DFT results

## Ba7ZrB6O18 (R-3, No. 148)
DFT (r2SCAN) results
highest phonon frequency ω_max: 1350 cm^-1
highest long-wavelength LO phonon frequency ωLO: 1350 cm^-1
DOS-weighted average phonon frequency ωav: 442 cm^-1
first-moment Debye temperature: 847 K
largest gap in the phonon spectrum: 185 cm^-1
E_ZPE: 82.2 meV atom⁻¹

## MgCrO4 (Cmcm), electrons
HSE06+SOC results
thermoelectric power at 600 K and a carrier density of 1e+18 cm⁻³: -763 uV/K
thermoelectric power at 600 K and a carrier density of 1e+19 cm⁻³: -565 uV/K
thermoelectric power at 600 K and a carrier density of 1e+20 cm⁻³: -369 uV/K
thermoelectric power at 600 K and a carrier density of 1e+21 cm⁻³: -188 uV/K

## MoSeS (P-3m1, No. 164), electrons as charge carriers
HSE06+SOC results
thermoelectric power at 600 K and a carrier density of 1e+18 cm⁻³: -703 uV/K
thermoelectric power at 600 K and a carrier density of 1e+19 cm⁻³: -505 uV/K
thermoelectric power at 600 K and a carrier density of 1e+20 cm⁻³: -310 uV/K
thermoelectric power at 600 K and a carrier density of 1e+21 cm⁻³: -138 uV/K

## C8H4O4Sn (C2), electrons
r2SCAN+SOC results
thermoelectric power at 300 K and a carrier density of 1e+18 cm⁻³: -657 uV/K
thermoelectric power at 300 K and a carrier density of 1e+19 cm⁻³: -458 uV/K
thermoelectric power at 300 K and a carrier density of 1e+20 cm⁻³: -260 uV/K
thermoelectric power at 300 K and a carrier density of 1e+21 cm⁻³: -65 uV/K

## wolframite-type TaGaO4, T/K = 300
DFT (r2SCAN) results
lattice thermal conductivity (κl) along [100]: 10 W/mK
κL along b: 6.7 W/mK
lattice thermal conductivity κl in the c direction: 12 W/mK

## MnGaSn (I4/mmm)
DFT (r2SCAN) results
average on-site harmonic force constant for manganese: 93 N/m
average on-site harmonic force constant for gallium: 82 N/m
average on-site harmonic force constant for tin: 96 N/m

## V2Ta2C3 (C2/m, No. 12)
DFT (r2SCAN) results
vibrational Helmholtz free energy at 50 K: 75 meV atom⁻¹
vibrational Helmholtz free energy at 100 K: 73 meV atom⁻¹
vibrational Helmholtz free energy at 200 K: 65 meV atom⁻¹
vibrational Helmholtz free energy at 298 K: 50 meV atom⁻¹
vibrational Helmholtz free energy at 600 K: -30 meV atom⁻¹
vibrational Helmholtz free energy at 1000 K: -191 meV atom⁻¹

## ScYSrTe4 (P2/m, No. 10), T/K = 300
r2SCAN+rVV10 results
median mean free path of heat carriers: 22 nm
median vg (heat carriers): 1.6 km s⁻¹
median heat-carrier lifetime: 15 ps

## AgCrSnSe2S2 (Imm2)
DFT (r2SCAN) results
one-dimensional rms displacement of Ag atoms at 298 K: 0.129 Å
one-dimensional rms displacement of Cr atoms at 298 K: 0.086 Å
one-dimensional rms displacement of Sn atoms at 298 K: 0.097 Å
one-dimensional rms displacement of Se atoms at 298 K: 0.093 Å
one-dimensional rms displacement of S atoms at 298 K: 0.093 Å

## 6H-ZnS
DFT (r2SCAN) results
dω_max/dP: 5.0 cm-1/GPa
mode Grüneisen parameter γ of the highest optical phonon: 1.16
minimum mode Grüneisen parameter γ_min (ω ≥ 50 cm-1): -1.1
bulk modulus of elasticity: 78 GPa
experiment: ZnS (sphalerite, F-43m): bulk modulus 76.5 GPa (isothermal)

## AuAsO3 (C2/m, No. 12)
HSE06+SOC results
Seebeck coefficient along the most conductive principal axis at 300 K without doping: -242 uV/K
Seebeck coefficient along the most conductive principal axis at 600 K without doping: -152 uV/K
Seebeck coefficient along the most conductive principal axis at 900 K without doping: -127 uV/K
intrinsic Seebeck coefficient along the second most conductive axis at 300 K: -132 uV/K
intrinsic Seebeck coefficient along the second most conductive axis at 600 K: -77 uV/K
intrinsic Seebeck coefficient along the second most conductive axis at 900 K: -56 uV/K

## MnCuAsS4 (Imma, No. 74)
DFT (r2SCAN) results
As a-axis RMS displacement at 298 K: 0.094 Å
u_rms(As) along b at 298 K: 0.130 Å
rms thermal displacement of As atoms parallel to c at 298 K: 0.094 Å
S a-axis RMS displacement at 298 K: 0.095 Å
u_rms(S) along b at 298 K: 0.095 Å
rms thermal displacement of S atoms parallel to c at 298 K: 0.090 Å